Simulation summary

We ran r2SCAN+rVV10 on La6IrS5 [C2/m] and found that its La 5d electron count per atom (filled states) is 2.0, its La 4f electron count per atom (filled states) is 0.2, its occupied La 4f band centre relative to EF is -2.58 eV, its Ir 5d electron count per atom (filled states) is 8.0, its occupied Ir 5d band centre relative to EF is -2.61 eV and its S 3p electron count per atom (filled states) is 4.5.

When ScZrIrAg [F-43m] is calculated with r2SCAN meta-GGA, the Sc 3d electron count per atom (filled states) is 1.8, the occupied Sc 3d band centre relative to EF is -2.50 eV, the Zr 4d electron count per atom (filled states) is 3.1, the occupied Zr 4d band centre relative to EF is -2.57 eV, the Ir 5d electron count per atom (filled states) is 8.0 and the occupied Ir 5d band centre relative to EF is -3.05 eV.

We ran r2SCAN meta-GGA on PdPtP [Pnma] and found that its Pd 4d electron count per atom (filled states) is 9.2, its occupied Pd 4d band centre relative to EF is -3.44 eV, its Pt 5d electron count per atom (filled states) is 8.8, its occupied Pt 5d band centre relative to EF is -4.32 eV, its P 3p electron count per atom (filled states) is 3.4 and its occupied P 3p band centre relative to EF is -5.71 eV.

When NbCuSi [P4/nmm] is calculated with r2SCAN meta-GGA, the Nb 4d electron count per atom (filled states) is 4.5, the occupied Nb 4d band centre relative to EF is -2.68 eV, the Cu 3d electron count per atom (filled states) is 9.7, the occupied Cu 3d band centre relative to EF is -4.14 eV, the Si 3p electron count per atom (filled states) is 3.1 and the occupied Si 3p band centre relative to EF is -4.15 eV.

When La4GeSeS2 [P2/m] is calculated with r2SCAN+rVV10, the La 5d electron count per atom (filled states) is 2.0, the La 4f electron count per atom (filled states) is 0.2, the occupied La 4f band centre relative to EF is -2.23 eV, the Ge 4s electron count per atom (filled states) is 1.3, the occupied Ge 4s band centre relative to EF is -7.71 eV and the Ge 4p electron count per atom (filled states) is 3.0.

We ran r2SCAN+rVV10 on C6H6FeN3O2S [P-1] and found that its Fe 3d electron count per atom (filled states) is 6.5, its centroid of the occupied Fe 3d PDOS (E_VBM = 0) is -1.84 eV, its C 2p electron count per atom (filled states) is 2.8, its centroid of the occupied C 2p PDOS (E_VBM = 0) is -4.92 eV, its O 2p electron count per atom (filled states) is 3.9 and its centroid of the occupied O 2p PDOS (E_VBM = 0) is -6.17 eV.

When LaZn2Al6 [P4/mmm] is calculated with r2SCAN meta-GGA, the Al 3p electron count per atom (filled states) is 2.2 and the occupied Al 3p band centre relative to EF is -3.97 eV.

When TiV2Al4 [I4/mmm] is calculated with r2SCAN meta-GGA, the Ti 3d electron count per atom (filled states) is 2.9, the occupied Ti 3d band centre relative to EF is -1.39 eV, the V 3d electron count per atom (filled states) is 4.0, the occupied V 3d band centre relative to EF is -1.57 eV, the Al 3p electron count per atom (filled states) is 2.4 and the occupied Al 3p band centre relative to EF is -3.28 eV.

We ran r2SCAN+rVV10 on Ag3NpI8 [R-3m] and found that its Ag 4d electron count per atom (filled states) is 9.8, its occupied Ag 4d band centre relative to EF is -3.18 eV, its Np 6d electron count per atom (filled states) is 2.3, its Np 5f electron count per atom (filled states) is 4.0, its occupied Np 5f band centre relative to EF is -1.35 eV and its I 5p electron count per atom (filled states) is 5.2.

We ran r2SCAN meta-GGA on Ag6CuSe4 [I-42m] and found that its Ag 4d electron count per atom (filled states) is 9.8, its occupied Ag 4d band centre relative to EF is -4.03 eV, its Cu 3d electron count per atom (filled states) is 9.8, its occupied Cu 3d band centre relative to EF is -2.14 eV, its Se 4p electron count per atom (filled states) is 4.8 and its occupied Se 4p band centre relative to EF is -3.15 eV.

We ran r2SCAN meta-GGA on Na3EuF6 [R-3] and found that its Eu 5d electron count per atom (filled states) is 1.0, its centroid of the occupied Eu 5d PDOS (E_VBM = 0) is -3.13 eV, its Eu 4f electron count per atom (filled states) is 6.1, its centroid of the occupied Eu 4f PDOS (E_VBM = 0) is -0.63 eV, its F 2p electron count per atom (filled states) is 5.7 and its centroid of the occupied F 2p PDOS (E_VBM = 0) is -2.51 eV.

When Mg2In [Immm] is calculated with r2SCAN meta-GGA, the In 5s electron count per atom (filled states) is 1.6, the occupied In 5s band centre relative to EF is -5.57 eV, the In 5p electron count per atom (filled states) is 3.3 and the occupied In 5p band centre relative to EF is -2.82 eV.

When TaCuSn2 [P4/nmm] is calculated with r2SCAN meta-GGA, the Sn 5p electron count per atom (filled states) is 2.8 and the occupied Sn 5p band centre relative to EF is -4.16 eV.

We ran r2SCAN meta-GGA on YScAgAu [F-43m] and found that its Y 4d electron count per atom (filled states) is 2.3, its occupied Y 4d band centre relative to EF is -2.41 eV, its Sc 3d electron count per atom (filled states) is 1.8, its occupied Sc 3d band centre relative to EF is -1.90 eV, its Ag 4d electron count per atom (filled states) is 9.7 and its occupied Ag 4d band centre relative to EF is -5.35 eV.

We ran r2SCAN+rVV10 on Ba2Bi [Pnma] and found that its Ba 5p electron count per atom (filled states) is 6.0, its occupied Ba 5p band centre relative to EF is -14.62 eV, its Bi 6s electron count per atom (filled states) is 1.8, its occupied Bi 6s band centre relative to EF is -10.50 eV, its Bi 6p electron count per atom (filled states) is 4.9 and its occupied Bi 6p band centre relative to EF is -2.06 eV.

When Y2AuSb4 [P-4m2] is calculated with r2SCAN+rVV10, the Y 4d electron count per atom (filled states) is 2.2, the occupied Y 4d band centre relative to EF is -2.60 eV, the Au 5d electron count per atom (filled states) is 9.6, the occupied Au 5d band centre relative to EF is -5.31 eV, the Sb 5s electron count per atom (filled states) is 1.6 and the occupied Sb 5s band centre relative to EF is -9.32 eV.

When C10H11Cl2NO2 [Pc] is calculated with r2SCAN+rVV10, the C 2p electron count per atom (filled states) is 2.8, the centroid of the occupied C 2p PDOS (E_VBM = 0) is -4.60 eV, the H 1s electron count per atom (filled states) is 0.7, the centroid of the occupied H 1s PDOS (E_VBM = 0) is -5.01 eV, the O 2p electron count per atom (filled states) is 4.3 and the centroid of the occupied O 2p PDOS (E_VBM = 0) is -3.92 eV.

We ran r2SCAN+U on CuFeCrO4 [P4_122] and found that its Cu 3d electron count per atom (filled states) is 9.2, its centroid of the occupied Cu 3d PDOS (E_VBM = 0) is -3.78 eV, its Fe 3d electron count per atom (filled states) is 5.6, its centroid of the occupied Fe 3d PDOS (E_VBM = 0) is -6.33 eV, its Cr 3d electron count per atom (filled states) is 4.1 and its centroid of the occupied Cr 3d PDOS (E_VBM = 0) is -2.35 eV.

We ran r2SCAN meta-GGA on CoRuAs6 [C2/m] and found that its As 4p electron count per atom (filled states) is 3.3 and its occupied As 4p band centre relative to EF is -3.16 eV.

When BaPdUO6 [P-31c] is calculated with r2SCAN meta-GGA, the Ba 5p electron count per atom (filled states) is 5.9, the centroid of the occupied Ba 5p PDOS (E_VBM = 0) is -10.72 eV, the Pd 4d electron count per atom (filled states) is 7.8, the centroid of the occupied Pd 4d PDOS (E_VBM = 0) is -3.94 eV, the U 6d electron count per atom (filled states) is 1.7 and the centroid of the occupied U 6d PDOS (E_VBM = 0) is -3.82 eV.

We ran r2SCAN meta-GGA on Ba8RhPt2Ag [P2/m] and found that its Ba 5p electron count per atom (filled states) is 6.0, its occupied Ba 5p band centre relative to EF is -14.16 eV, its Rh 4d electron count per atom (filled states) is 9.1, its occupied Rh 4d band centre relative to EF is -1.64 eV, its Pt 5d electron count per atom (filled states) is 9.5 and its occupied Pt 5d band centre relative to EF is -2.88 eV.

We ran r2SCAN meta-GGA on NbPdPtAl [P4mm] and found that its Al 3p electron count per atom (filled states) is 2.2 and its occupied Al 3p band centre relative to EF is -5.00 eV.

When manganese disilicide [P4/mmm] is calculated with r2SCAN meta-GGA, the Mn 3d electron count per atom (filled states) is 6.2, the occupied Mn 3d band centre relative to EF is -2.35 eV, the Si 3p electron count per atom (filled states) is 2.8 and the occupied Si 3p band centre relative to EF is -4.87 eV.

We ran r2SCAN meta-GGA on Mg2NbRh2 [Cmmm] and found that its Nb 4d electron count per atom (filled states) is 4.1, its occupied Nb 4d band centre relative to EF is -2.97 eV, its Rh 4d electron count per atom (filled states) is 8.5 and its occupied Rh 4d band centre relative to EF is -2.92 eV.